Computed values

At the r²SCAN level, Cu4ZnFeGe2S8 (space group Amm2, no. 38) shows a density of 4.37 g/cm³, an energy above competing phases of 2 meV/atom and a cohesive energy of 3.84 eV/atom.
According to r²SCAN, NaLi2BaYCd2Sb4 (space group P21/m) has a density of 5.32 g/cm³ and a cohesive energy of 2.88 eV/atom.
According to r²SCAN, AgTiS2 (silver titanium sulfide) (space group P6_3/mmc, no. 194) has a density of 4.74 g/cm³, an energy above competing phases of 68 meV/atom, a cohesive energy of 4.42 eV/atom and a states at Fermi level of 0.42 per eV per atom.
At the r²SCAN level, Cs2CuVTe4 (cesium copper vanadium telluride) (space group Pca2_1, no. 29) shows a density of 4.64 g/cm³, an energy above competing phases of 16 meV/atom and a cohesive energy of 3.14 eV/atom.
According to r²SCAN+D4, lanthanum mononitride (LaN) (space group R3m, no. 160) has a density of 6.83 g/cm³ and an energy above competing phases of -205 meV/atom. Experimentally, LaN (Fm-3m) has a density of 6.73 g/cm³.
According to r²SCAN, Pb2HfTiO6 (lead hafnium titanium oxide) (space group Pc, no. 7) has a density of 9.00 g/cm³, an energy above competing phases of 20 meV/atom and a cohesive energy of 6.02 eV/atom.
According to r²SCAN, Cr2SiTe4 (space group Fd-3m, no. 227) has a density of 5.58 g/cm³, a cohesive energy of 3.17 eV/atom and a states at Fermi level of 0.531 per eV per atom.
At the r²SCAN+rVV10 level, TlSbSe2 (space group P21/m) shows a density of 7.15 g/cm³ and a cohesive energy of 3.02 eV/atom.
According to r²SCAN+rVV10, SnGeSeS (space group R3m, no. 160) has a density of 5.05 g/cm³, an energy above competing phases of 57 meV/atom and a cohesive energy of 3.66 eV/atom.
At the r²SCAN level, LiThSbO (space group P4/nmm, no. 129) shows a density of 7.76 g/cm³, an energy above competing phases of -26 meV/atom and a cohesive energy of 5.39 eV/atom.
According to r²SCAN, MnCu (space group P4/nmm) has a density of 7.61 g/cm³, an energy above competing phases of 28 meV/atom, a cohesive energy of 3.62 eV/atom and a states at Fermi level of 0.34 per eV per atom.
According to optB86b-vdW, Pb2S3 (lead sulfide) (space group C2/m, no. 12) has a density of 6.21 g/cm³ and an energy above competing phases of 115 meV/atom.